Calculated properties

Calculations on ScAl2P3 [P-6m2, hexagonal] with PBE yield an electronic DOS in a window of about ±0.2 eV centered on the Fermi energy of 0.187 states/eV per atom.